GaBiO₄ (gallium bismuth oxide) (Cmmm), +2.25% shear strain between [100] and [001] by DFT-r2SCAN (remark: doubtful) => minimum optical phonon frequency ω_min at the Γ point (imaginary modes negative) 90.38 cm^-1